First-principles data

Formula	Symmetry	Case	Theory	Remark	Result
hydroxylated (-111) face of monoclinic-phase HfO2 with singly coordinated OH at 2.3 nm⁻² and bridging OH at 2.3 nm⁻²	-	band of the O-H stretch of OH bonded to Hf (one mode per cell) at the reacting site before the step O-H* + Si2Cl6 → O-Si(SiCl3)Cl2* + HCl (SiCl3 = trichlorosilyl), cell covering 1.3 square nanometres	rev-vdW-DF2	such values missed their lab check in r2SCAN+rVV10	vibrational frequency in the harmonic approximation 3684 1/cm
ruthenium aluminide	Pm-3m	Ir_Ru, Δμ_i ≤ 0 and vacancy E_f ≥ 0 as the only bounds on the rich limits, no limits from other compounds	optB86b-vdW on r²SCAN geometries	not checked against measurements	Ir impurity formation energy in the Ru-rich limit, referenced to bulk Ir -0.86 eV; Ir impurity formation energy in the Al-rich limit, referenced to bulk Ir -2.12 eV